First-principles data

r²SCAN on HSE06 geometries run on monoclinic zirconium(IV) oxide, Mg_{Zr}–Si_{Zr} center, charge -1, spin 1/2, about C1 symmetry, nucleus: Zr with 7 O at 2.09 to 2.19 Å, 2.09 Å from the atom with the most spin (remark: this charge is never the stable one; the isotropic part is numerically unsure by about 3 MHz; the isotropic part lacks core polarization; in a test radical the isotropic part was over 25% off the all-electron value) finished: ⁹¹Zr isotropic hyperfine coupling constant = 12.9 MHz
DFT-HSE06 run on HfZrO4 (hafnium zirconate) (Pc, monoclinic), Al_{Zr}–C_{O} center, polar orthorhombic phase, Hf and Zr in alternate (001) planes, charge 0, spin 1/2, on the O site with 1 Hf and 2 Zr at a mean 2.11 Å, about C1 symmetry, nucleus: Zr with 7 O at 2.11 to 2.29 Å, 3.09 Å from the atom with the most spin (remark: the isotropic part is numerically unsure by about 3 MHz; the isotropic part lacks core polarization) finished: ⁹¹Zr isotropic hyperfine coupling constant = -11.2 MHz